| Compound | Symmetry | Case | Theory | Remark | Result |
|---|---|---|---|---|---|
| sodium antimonite | C2/c, #15 | - | MACE-MPA-0 (machine-learned potential) | - | E_form -1.7 eV per atom |
| CuNi2Ti | I-4m2, #119 | - | SevenNet-l3i5 (machine-learned potential) | without LO-TO splitting | maximum zone-center phonon frequency (no LO-TO splitting) 286 cm-1 |
| TiZr2 | I4/mmm, #139 | - | LDA | - | density of states within about 0.4 eV of the Fermi energy 1.665 states/eV per atom |
| Mg5ZnO6 | P-3m1 | - | r²SCAN | - | a-axis lattice constant 2.977 Å; c lattice constant 14.57 Å; density 4.200 g/cm³; mean nearest-neighbour distance 2.099 Å; distance from zinc to the closest atom in its first coordination shell 2.134 Å; first-shell Zn bond distance (max.) 2.134 Å |
| ScLu2F9 | R-3, #148 | - | r²SCAN | - | hole effective mass mh* harmonically averaged over directions 2.814 m0; largest normal-mode wavenumber at the simulation cell's Brillouin-zone center 568.8 cm-1; mixing energy relative to LuF3 and ScF3 in the P-3m1 structure 3.878 meV atom⁻¹ |
| titanium orthosilicate | P6_3mc, #186 | - | r²SCAN | - | E_form -3.1 eV per atom |
| Cs3SbS3 | R3m | - | GGA-PBEsol | - | single-crystal elastic constant C13 13.11 GPa; single-crystal elastic constant C33 36.60 GPa; single-crystal elastic constant C44 7.80 GPa; Voigt-Reuss-Hill Poisson ratio ν_VRH 0.338; polycrystalline longitudinal sound velocity 2.125 km s⁻¹; transverse sound velocity vt of the polycrystalline aggregate 1.051 km s⁻¹ |
| nickel monosilicide | Pmmn, #59 | under +1.12% shear between [001] and [010] | PET-OMat-S (machine-learned potential) | - | frequency of the lowest Γ-point optical mode (negative values denote imaginary frequencies) 184.2 cm-1 |